First-principles data

PtCdSb3 (I4mm)
functional: DFT (r2SCAN)
DOS within ~0.2 eV of E_F: 0.465 states/eV per atom

Sr2FeVO6 (P4/mmm), at 8 GPa
functional: DFT (PBE)
DOS within ~0.2 eV of E_F: 0.254 states/eV per atom
electron spin polarization in an energy window around E_F: -33.96 %
largest atomic spin magnetic moment: 2.649 μB

Au3La (Fm-3m)
functional: WC
remark: doubtful
DOS within ~0.2 eV of E_F: 0.373 states/eV per atom

CSiGe2 (R3m)
functional: DFT (PBE)
DOS within ~0.2 eV of E_F: 0.113 states/eV per atom

Ni4AgPdSn2 (R3m)
functional: LAK
DOS within ~0.2 eV of E_F: 0.597 states/eV per atom

Zn2Ga2C3 (R3m)
functional: DFT (PBE)
DOS within ~0.2 eV of E_F: 0.478 states/eV per atom

CdHgS2 (P4/mmm)
functional: DFT (PBE)
DOS within ~0.2 eV of E_F: 0.244 states/eV per atom
average Fermi velocity: 4.876 10⁵ m/s

Zn6AlSb (R-3m)
functional: DFT (r2SCAN)
DOS within ~0.2 eV of E_F: 0.326 states/eV per atom

SnGe (F-43m), at 2 GPa
functional: DFT (PBEsol)
DOS within ~0.2 eV of E_F: 0.031 states/eV per atom

Sb2FeAlO6 (C2/m)
functional: DFT (PBEsol)
DOS within ~0.2 eV of E_F: 0.298 states/eV per atom
electron spin polarization in an energy window around E_F: -63.22 %

SiSn (R-3m)
functional: DFT (LDA)
DOS within ~0.2 eV of E_F: 0.185 states/eV per atom
average Fermi velocity: 4.533 10⁵ m/s
Voigt–Reuss–Hill shear modulus: 29.14 GPa
Hill-averaged Young's modulus: 75.14 GPa
single-crystal elastic constant C11: 89.98 GPa
single-crystal elastic constant C12: 40.13 GPa

rock-salt hafnium(III) nitride (Fm-3m)
functional: DFT (LDA)
DOS within ~0.2 eV of E_F: 0.296 states/eV per atom
average Fermi velocity: 11.12 10⁵ m/s

VTaC2 (R-3m)
functional: LDA (VWN)
DOS within ~0.2 eV of E_F: 0.422 states/eV per atom
average Fermi velocity: 4.786 10⁵ m/s

Zr2AgCuSi4 (P-4m2)
functional: DFT (PBEsol)
DOS within ~0.2 eV of E_F: 0.396 states/eV per atom

TaWO4 (Cmmm)
functional: WC
DOS within ~0.2 eV of E_F: 0.443 states/eV per atom

PdCoSi4 (R-3m), at 10 GPa
functional: DFT (r2SCAN)
DOS within ~0.2 eV of E_F: 0.172 states/eV per atom

Pd (palladium) (Fm-3m), at 20 GPa
functional: LAK
DOS within ~0.2 eV of E_F: 1.958 states/eV per atom
average Fermi velocity: 2.947 10⁵ m/s
unscreened plasma energy averaged over polarisation directions: 7.361 eV
(ρλ)_avg over directions: 4.619 10⁻¹⁶ Ω m²
experiment: Pd (Fm-3m) at ambient pressure: plasma energy 5.5 eV

TaNb3Mo2 (P-3m1), +1.5% shear strain between [0001] and [1-100]
functional: DFT (PBEsol)
DOS within ~0.2 eV of E_F: 0.842 states/eV per atom
E_strained − E_unstrained: 0.738 meV atom⁻¹
τ_shear: 0.988 GPa

cubic double perovskite Ba2CaOsO6
functional: DFT (r2SCAN)
DOS within ~0.2 eV of E_F: 0.452 states/eV per atom
electron spin polarization in an energy window around E_F: 99.98 %
largest atomic spin magnetic moment: 1.413 μB

NbW2Mo (Pmmm), +1.12% shear strain between [100] and [001]
functional: DFT (PBEsol)
DOS within ~0.2 eV of E_F: 0.420 states/eV per atom
average Fermi velocity: 7.681 10⁵ m/s
E_strained − E_unstrained: 0.539 meV atom⁻¹
τ_shear: 1.048 GPa

Ba2LaIrO6 (R-3), +2.4% biaxial strain in the (0001) plane, other dimensions held
functional: DFT (PBE)
DOS within ~0.2 eV of E_F: 0.374 states/eV per atom
electron spin polarization in an energy window around E_F: -97.06 %
largest atomic spin magnetic moment: 0.880 μB
E_strained − E_unstrained: 14.49 meV atom⁻¹
average in-plane normal stress (+ tensile, − compressive): 5.787 GPa

ZrNb2N3 (P-3m1)
functional: LDA (VWN)
DOS within ~0.2 eV of E_F: 0.420 states/eV per atom

TaSi (Cmmm)
functional: DFT (PBEsol)
DOS within ~0.2 eV of E_F: 0.410 states/eV per atom
average Fermi velocity: 8.325 10⁵ m/s

WN (tungsten mononitride) (P6_3mc), started as wurtzite
functional: RPBE
DOS within ~0.2 eV of E_F: 0.671 states/eV per atom
average Fermi velocity: 4.015 10⁵ m/s